| crystal | symmetry | case | functional | EC − ED of interstitial hydrogen (DD-RSH-CAM) [eV] | DD-RSH-CAM acceptor transition level of the defect relative to the valence band maximum [eV] | DD-RSH-CAM depth of the defect's deepest level from the nearer band edge [eV] | formation energy of interstitial H⁺ with the Fermi level at the valence band maximum (DD-RSH-CAM, H2 gas reference) [eV] |
|---|---|---|---|---|---|---|---|
| monoclinic HfSnO4 | #13 | interstitial H atom (H_i) | the study of a defect in DD-RSH-CAM (with r²SCAN+rVV10's lattice and size correction) | 0.58 | 6.06 | 0.58 | -3.51 |
| monoclinic GaAlP12N22 | #6 | interstitial H atom (H_i) | the study of a defect in DD-RSH-CAM (with r²SCAN+rVV10's lattice and size correction) | 0.76 | 3.25 | 0.76 | -1.58 |
| monoclinic Mg5In4Ga2O8(PO4)4 | #12 | interstitial H atom (H_i) | the study of a defect in DD-RSH-CAM (with r²SCAN+rVV10's lattice and size correction) | 0.76 | 6.03 | 0.76 | -4.32 |